Computed values

Q: What does DFT (PBEsol) give for a neutral P-on-In antisite (site 3 of 5) in In5PAs4 (Cm) (30-atom cell, from the pure elements) (remark: doubtful)?
A: The ΔEf is 2.02 eV.

Q: What does r2SCAN meta-GGA give for NiAs-type CrTe(11-20) (film thickness 4.0 Å)?
A: The E_vac − EF is 4.45 eV.

Task: estimate the r²SCAN+D3(BJ) result for the point defect Hf_Ge (next to 6 S) in GeSSe (P-3m1, trigonal) (1 out of 8).
Answer: a-axis length 3.534 Å, c 12.05 Å, mean dopant-site bond length (CN = 6) 2.534 Å and volumetric strain based on volume per atom 2.001 %

Task: estimate the DFT (PBEsol) result for ordered GaAs0.8Sb0.2 (R3m, rhombohedral) (remark: doubtful: it includes the strain energy of another functional's geometry).
Answer: formation energy -0.26 eV/atom

Task: estimate the DFT-LDA result for the point defect Nb_Hf in HfTiZr2O8 (I-42m, tetragonal) (1 out of 5).
Answer: total spin magnetic moment of the cell 0.998 μB and max. atomic spin moment ms 0.718 μB

In experiments on the (110) surface of GaP (F-43m), the electron affinity is 3.45 eV (single crystal, (110) face, cleaved surface, approximate preliminary value, photoemission).
Q: What does DFT-LDA give for zinc-blende GaP(110) (F-43m, cubic) (film thickness 15.4 Å)?
A: The electron affinity (EA) is 4.43 eV.

Q: What does r2SCAN meta-GGA give for the point defect Ge_B in a sheet of BN (1 out of 16) (remark: doubtful)?
A: The electron affinity (EA) is 3.88 eV.

Task: estimate the DFT (PBE) result for a (110) film of WGeSi (about 12 Å thick, with Pt for the outermost Ge).
Answer: E_vac − EF 4.95 eV

Task: estimate the EAM (force field) result for Co2PtAl (I4/mmm) (remark: without LO-TO splitting).
Answer: highest optical phonon frequency at Γ 307 cm⁻¹

Task: estimate the DFT (PBE) result for CoPtNi (P2/m, monoclinic).
Answer: D(E) averaged from about 0.2 eV below to about 0.2 eV above EF 1.170 states/eV per atom, spin polarization near the Fermi level -61.16 % and max. atomic spin moment ms 1.878 μB

Q: What does MACE-MPA-0+D3(BJ) (machine-learned potential) give for SnMgO2(100) (P4/nmm, tetragonal) (film thickness 9.3 Å)?
A: The surface energy per unit area is 0.92 J/m2.

Q: What does DFT (PBE) give for SrPbCl4 (R-3m, rhombohedral)?
A: The formation energy is -1.87 eV/atom.